Simulation summary

formula; symmetry; theory; intensity reflection coefficient at 450 nm [%]; intensity reflection coefficient at 550 nm [%]; intensity reflection coefficient at 633 nm [%]; intensity reflection coefficient at 650 nm [%]
ThIrSi3; #107; r²SCAN; 49; 51; 51; 51
L12 YAl3; -; r²SCAN; 66; 62; 60; 60
half-Heusler MnNiSb; #216; r²SCAN; 44; 39; 36; 36
Sc3HfZr2N6; C2/m; r²SCAN; 8; 67; 85; 87